Calculated properties

formula  system  theory  remark  ΔE$_{rxn}$ per atom removed (overall reaction) [eV]
bare amorphous Al2O3  reaction Al* + 3 HCl(g) + 2 pyridine(g) → Al vacancy holding 3 H + AlCl3(py)2(g) (py = pyridine) at a top Al atom (originally bonded to 3 O), 1.11 nm² cell  rev-vdW-DF2//r2SCAN+rVV10  not checked against measurements; one patch of a glass that a learned potential made  -4.25
amorphous AlF3  reaction Al* + 3 F* + 2 Sn(acac)2(g) → Al vacancy + AlF(acac)2(g) + 2 SnF(acac)(g) at a top Al atom (originally bonded to 5 F), 1.39 nm² cell  HSE06-D3(BJ)//r2SCAN+rVV10  r2SCAN+rVV10 missed its lab check on which materials etch; one site of one small amorphous model  2.37